First-principles data

Compound  Case  Theory  Remark  Result
an O vacancy in amorphous In-Zn oxide (In:Zn = 1:3)  153-atom sample no. 1, Fermi level at the conduction band minimum, against ½O2  HSE06 (relaxed in HSE06)  a learned potential made the glass; not checked against measurements  E_f at the most stable site (q = +2) 2.10 eV; E_f at the most stable site (q = 0) 2.48 eV
slab model of the orthorhombic Pca21 ZrO2 (111) surface (free-standing, 3 cation layers)  polar axis c, with 1 × (F⁻ added on the positive face and O replaced by F on the negative face) per 46 Å² cell  r²SCAN+rVV10  not checked against measurements  mean cation–F bond length for 2-coordinate F on the negatively polarized surface 2.19 Å; Bader charge averaged over F atoms bound to 2 cations on the face with negative polarization charge -0.79 e; mean cation–O bond length for 2-coordinate O on the negatively polarized surface 2.00 Å; Bader charge averaged over O atoms bound to 2 cations on the face with negative polarization charge -1.27 e; mean cation–O bond length for 3-coordinate O on the negatively polarized surface 2.16 Å; Bader charge averaged over O atoms bound to 3 cations on the face with negative polarization charge -1.33 e
a-InGaZnO4  In atom (with a share of the trapped electrons; neighbours O at 2.06, 2.14 and 2.25 Å; nearest metal Ga at 2.68 Å; 2.27 Å from the defect) at an O vacancy (charge 0; the missing O was bonded to 1 In, 1 Ga and 2 Zn; nearest metals Ga at 1.8 Å, In at 2.3 Å, Zn at 2.5 Å, Zn at 2.5 Å and Zn at 3.2 Å)  r²SCAN  not checked against measurements; a learned potential made the glass; with the core hole its sign may differ  In 1s BE shift (initial state only) vs. mean In BE of the defect-free film 0.46 eV; initial-state In 1s core-level binding energy shift relative to the same atom in the defect-free structure 0.77 eV
TiO2 (amorphous)  reaction Ti-O + NH3 → Ti-NH2 + H-O of one molecule with one Ti-O bond, at one 2.02 Å bond picked as typical, with the attacked Ti bonded to 6 O, and the leaving O to 3 Ti at angles of 109° and 129° to the bond, in the product  r²SCAN+rVV10  a learned potential made the glass; other bonds change too; the attacked bond doesn't fully break  Ti(attacked)–O(leaving) distance 2.47 Å; distance from the molecule-derived N to the attacked Ti site 2.08 Å; internuclear distance r from the transferred H to the N of the attacking molecule 3.17 Å; O···H distance (leaving atom to transferred atom) 0.98 Å